| compound | space group | system | method | result |
|---|---|---|---|---|
| TaS₂ | R3̄m, #166 | Mo replacing Ta, 1 in 8 | r²SCAN+D3(BJ) | density of states N(E) averaged over approximately EF ± 0.4 eV 0.471 states/eV per atom |
| Ni₃PtSi₄(010) surface | P2₁/m, #11 | 3.4 Å film | DFT-r2SCAN | E_vac − EF 5.0 eV |